CuHg (#221) by r²SCAN -> density 13.58 g/cc, energy above the convex hull of competing phases 187 meV/atom, energy of cohesion 1.99 eV per atom, DOS(EF) 0.25 per eV per atom
DyCo4B4 (#137) by r²SCAN -> density 8.51 g/cc, energy above the convex hull of competing phases 11 meV/atom, DOS(EF) 0.35 per eV per atom
Tm6ReO12 (#148) by r²SCAN -> density 9.53 g/cc, energy above the convex hull of competing phases -12 meV/atom
Fe5S12 (C2/m) by r2SCAN+rVV10 -> density 4.59 g/cc, energy above the convex hull of competing phases 73 meV/atom, energy of cohesion 4.05 eV per atom
GdYAl2O6 (#31) by r²SCAN -> density 6.40 g/cc, energy above the convex hull of competing phases 1 meV/atom, energy of cohesion 6.84 eV per atom
iridium monosilicide (#63) by GGA-PBE -> density 13.29 g/cc, energy of cohesion 6.15 eV per atom, DOS(EF) 0.45 per eV per atom [experiment: IrSi (Pnma): density = 13.1 g/cm³]
K3BiSe3 (#198) by r2SCAN+rVV10 -> density 4.12 g/cc, energy above the convex hull of competing phases -43 meV/atom, energy of cohesion 3.04 eV per atom
Zn2P2Se3S3 (#148) by r2SCAN+rVV10 -> density 4.12 g/cc, energy above the convex hull of competing phases 11 meV/atom, energy of cohesion 3.22 eV per atom